Calculated properties

1. YAu4 (C2/m, No. 12), cadmium substituting for gold (Cd_Au), 1 in 24: OFR2 (remark: doubtful: it includes the strain energy of another functional's geometry) substitution energy 0.18 eV
2. In3Al2AsSb4 (C2, No. 5), neutral antisite indium on the antimony sublattice (In_Sb) (next to 1 Al and 3 In), 30-atom cell, from the pure elements: DFT (LDA) (remark: doubtful: it includes the strain energy of another functional's geometry) formation energy 1.73 eV
3. Mg2SeTe (Cm, No. 8), arsenic substituting for selenium (As_Se) (site 2 of 2), 1 in 12: DFT-HSE06 lattice constant a 14.62 Å, lattice constant b 4.419 Å, lattice constant c 7.543 Å, mean distance from the doped site to its 4 nearest neighbours 2.649 Å, change in volume per atom 0.246 %
4. Ba2TbNbO6 (I4/m), (100) surface, 8.9 Å film: DFT-PBEsol (remark: doubtful) calculated band gap 0.15 eV